We ran r2SCAN meta-GGA on Tl2AgInSb2Te2Se4 (P-3m1) and found that its net magnetic moment is 0.00 μB/atom.